First-principles data

MnFeB$_{8}$ (space group P2/m), -3% uniaxial strain along [001] | PBE | unit-cell parameter a: 4.585 angstrom | b-axis lattice constant: 2.998 angstrom | c lattice constant: 5.148 angstrom | D$_{calc}$: 4.629 g/cc | mean nearest-neighbour (NN) spacing: 1.735 angstrom | distance from iron to the closest atom in its first coordination shell: 1.969 angstrom
In4SbAs2P (space group P-42m) | PBEsol | cell volume per atom: 29.0 Å^3/atom
Ta4WN5 (space group P-6m2), +1% uniaxial strain along [0001] | r²SCAN | unit-cell parameter a: 2.925 angstrom | c lattice constant: 14.52 angstrom | D$_{calc}$: 15.08 g/cc | mean nearest-neighbour (NN) spacing: 2.221 angstrom | distance from nitrogen to the closest atom in its first coordination shell: 2.204 angstrom | largest N–ligand distance in the first coordination shell: 2.239 angstrom
simple cubic Sn, at 4 GPa | SCAN | electronic density of states near the Fermi level (within about 0.2 eV): 0.503 states/eV per atom | average Fermi velocity: 14.10 10⁵ m/s
Ce$_{2}$CdHgO$_{6}$ (space group R32), +3.6% biaxial strain in the (11-20) plane, other dimensions held | PBEsol | E$_{strain}$: 30.05 meV/atom | average in-plane stress (tensile positive): 8.611 GPa
TaSnS$_{4}$ (space group P-6m2) | rVV10 (remark: without LO-TO splitting) | highest-frequency Γ mode without LO–TO splitting: 369 cm^-1
lonsdaleite (C) (space group P6$_{3}$/mmc) | PBEsol | lowest Γ-point phonon frequency excluding acoustic modes (imaginary reported as negative): 522.3 cm^-1
InTaCl8 (space group P2), +1.5% biaxial strain in the (010) plane | HSE06@PBE | calculated band gap: 4.14 eV
Hf$_{8}$C$_{3}$N$_{3}$ (space group C2/m), C2/m order with 67% unlike pairs | MS2 (remark: doubtful: it includes the strain energy of another functional's geometry) | energy difference ΔE with respect to the C2/m arrangement having 33% dissimilar-atom pairs: -12.05 meV/atom
CdZn$_{2}$Te$_{3}$ (space group P3m1), at 2 GPa | PBE | cell volume per atom: 30.3 Å^3/atom
Pb$_{5}$SnSe$_{6}$ (space group P2/m), +1.6% biaxial strain in the (010) plane, other dimensions held | r²SCAN | mean nearest-neighbour (NN) spacing: 3.093 angstrom | distance from tin to the closest atom in its first coordination shell: 3.063 angstrom | largest Sn–ligand distance in the first coordination shell: 3.088 angstrom
Cu2InScO4 (space group P-3m1), on the lattice of Cu2InAlO4 | HSEsol | calculated direct band gap: 3.200 eV
wurtzite AlP (space group P63mc), at 2 GPa | PBEsol | lowest Γ-point phonon frequency excluding acoustic modes (imaginary reported as negative): 93.64 cm^-1 | average electronic part of the relative permittivity: 8.396 | directionally averaged long-wavelength refractive index: 2.898 | double refraction (n$_{e}$ − n$_{o}$): 0.065; vs experiment: AlP (F-43m) at ambient pressure: electronic permittivity 7.54; AlP (zincblende, F-43m) at ambient pressure: refractive index 3 (300 K)
SnWO5 (space group I4mm), at 8 GPa | PBE | calculated band gap: 2.03 eV
ordered Mg$_{0.5}$Zn$_{0.5}$O (space group R-3m) | PBEsol | lowest Γ-point phonon frequency excluding acoustic modes (imaginary reported as negative): 164.4 cm^-1 | average electronic part of the relative permittivity: 4.031 | directionally averaged long-wavelength refractive index: 2.008 | double refraction (n$_{e}$ − n$_{o}$): -0.018
Ti$_{2}$WRu$_{3}$ (space group Cmmm), -1.5% uniaxial strain along [100] | PBE | electronic density of states near the Fermi level (within about 0.2 eV): 1.013 states/eV per atom | E$_{strain}$: 2.486 meV/atom | uniaxial tensile stress (negative in compression): -3.174 GPa